Calculated properties

| compound | space group | system | functional | remark | result |
|---|---|---|---|---|---|
| AgSnO(AsO4) | C2/c | Mn_Sn center, in equilibrium with the phases into which the crystal would decompose | r2SCAN with HSE06 band edges | further charges may be stable | formation energy with Fermi level at valence band top (charge +1) 1.53 eV; formation energy with Fermi level at valence band top (charge 0) 0.63 eV |
| KAlH4P4O14 | P-1 | at 300 K | r2SCAN+rVV10 | - | frequency below which heat is carried in 100 nm grains (90%) 318 cm-1 |
| Pd2Pt2Cu5 | P-1 | - | r²SCAN | - | field gradient Vzz (Pt) -5.43 ×10²¹ V/m²; field gradient's asymmetry (Pt) 0.12 |
| Ca2FeIr2 | Immm | - | r²SCAN | - | field gradient Vzz (Ir) -20.3 ×10²¹ V/m²; field gradient's asymmetry (Ir) 0.90; quadrupole coupling size (Ir) 400 MHz; highest NQR line (Ir) 226 MHz |
| cubic ZrOS | - | Nb_Zr center, in the growth that favours it most | r2SCAN with HSE06 band edges | - | formation energy with Fermi level at valence band top (charge +1) -1.03 eV; formation energy with Fermi level at valence band top (charge 0) 1.29 eV; formation energy with Fermi level at valence band top (charge -1) 3.96 eV |
| Ca2CoRuO6 | P-1 | - | r2SCAN+U | - | electrons per atom (filled shells, Co 3d) 6.8; band centre from the valence band top (filled shells, Co 3d) -5.16 eV; electrons per atom (filled shells, Ru 4d) 5.6; band centre from the valence band top (filled shells, Ru 4d) -4.33 eV; electrons per atom (filled shells, O 2p) 5.1; band centre from the valence band top (filled shells, O 2p) -2.96 eV |
| BaPtSb | I41md | - | r2SCAN+rVV10 | - | field gradient Vzz (Pt) 31.0 ×10²¹ V/m²; field gradient's asymmetry (Pt) 0.04 |
| NiPt6Zn5 | Immm | - | r²SCAN | - | field gradient Vzz (Ni) -4.49 ×10²¹ V/m²; field gradient's asymmetry (Ni) 0.92; quadrupole coupling size (Ni) 17.6 MHz; highest NQR line (Ni) 9.97 MHz |
| ordered Mg0.5Cd0.5O | R-3m | Tb_Cd center, in the growth that favours it most | r2SCAN with HSE06 band edges | further charges may be stable | formation energy with Fermi level in mid gap -0.54 eV |
| ordered K0.5Na0.5O2 | P2/c | - | r2SCAN shifted to the HSE06 gap | - | calculated onset above band gap 0.01 eV; onset of direct absorption at 10 per μm 2.61 eV; direct absorption at 589 nm 0.00 per μm; efficiency of an ideal solar cell 0.5 μm thick by direct absorption 11.0 % |
| Ba2Zn2Sb2O | P63/mmc | hole carriers | r2SCAN+SOC | The undoped crystal's own electrons and holes change the coefficient by 10 μV/K or more up to 10¹⁹ per cm³ at 900 K, and the second set's often at heavier doping and lower temperature too. Those values hang on the gap, and on giving electrons and holes the same relaxation time. r2SCAN usually makes a gap too narrow. HSE06 gives these bands a gap of 0.85 eV | highest power factor over relaxation time (300 K) 3.0 ×10¹⁰ W/(m K² s); highest power factor over relaxation time (600 K) 9.1 ×10¹⁰ W/(m K² s); highest power factor over relaxation time (900 K) 16 ×10¹⁰ W/(m K² s) |
| VCoRhCu | F-43m | - | r2SCAN+SOC | - | orbital moments (spins along b, Rh) 0.016 μB; orbital moments (spins along a, Rh) 0.015 μB |
| AgPd3O6 | Cmmm | - | r²SCAN | - | Curie Weiss temperature 48 K |
| LaCoIrP2 | I-4m2 | - | r²SCAN | - | field gradient Vzz (Ir) 3.00 ×10²¹ V/m²; field gradient's asymmetry (Ir) 0.15; quadrupole coupling size (Ir) 59.3 MHz; highest NQR line (Ir) 29.8 MHz |
| BaIrIn2 | Cmcm | - | r²SCAN | - | quadrupole coupling size (Ir) 414 MHz; highest NQR line (Ir) 209 MHz |
| TaNiTe5 | Cmcm | - | HSE06+SOC | - | undoped Seebeck coefficient (600 K) -3 μV/K; undoped Seebeck coefficient (900 K) -5 μV/K |
| RbK2CrF8 | P2/m | - | r2SCAN+U shifted to the HSE06 gap | - | onset of direct absorption at 1 per μm 3.32 eV; calculated onset above band gap 0.06 eV; onset of direct absorption at 10 per μm 4.72 eV; direct absorption at 589 nm 0.00 per μm; efficiency of an ideal solar cell 0.5 μm thick by direct absorption 0.8 % |
| LaCuAuGa2 | Imm2 | - | r²SCAN | - | field gradient's asymmetry (Cu) 0.65 |
| rhombohedral BaTiO3 | R3m | Nb on Ti's site, in the growth that favours it most | r2SCAN with HSE06 band edges | further charges may be stable | formation energy with Fermi level at valence band top (charge +1) -3.25 eV |
| ordered In0.125Ga0.875N | Cm | Mg_Ga center, site 2a at 0.09 0 0.67, in equilibrium with the phases into which the crystal would decompose | r2SCAN with HSE06 band edges | further charges may be stable | formation energy with Fermi level in mid gap 0.61 eV |
| Fe5Rh2Pt | I4/mmm | - | r²SCAN | - | field gradient Vzz (Pt) 5.04 ×10²¹ V/m²; field gradient's asymmetry (Pt) 0.00 |
| Ca2IrPd3Sb4 | P-4m2 | - | r²SCAN | - | quadrupole coupling size (Ir) 165 MHz; highest NQR line (Ir) 82.6 MHz |
| Cu2Al2SeS3 | C2 | - | r²SCAN | signs depend on the cell's orientation | electrons' part of the Pockels coefficient (r63) -0.10 pm/V; electrons' part of the Pockels coefficient (r52) -0.10 pm/V; electrons' part of the Pockels coefficient (r41) -0.10 pm/V; electrons' part of the Pockels coefficient (r43) -0.33 pm/V; electrons' part of the Pockels coefficient (r32) -0.33 pm/V |
| Cu2InGaTe2Se2 | C2 | F_Se center | DD-RSH-CAM | - | transition level above valence band (+1/-1) 0.86 eV; transition level below conduction band (+1/-1) 0.43 eV |